formula & symmetry & functional & ΔH_f [eV atom⁻¹] & experiment \\
\hline
B1 Ni2 & No. 140 & PET-OMATPES (a learned potential that was trained on r²SCAN), at its own relaxed structure and not DFT's & -0.29 & formation enthalpy -63.8 kJ/mol (tetragonal, 298 K) \\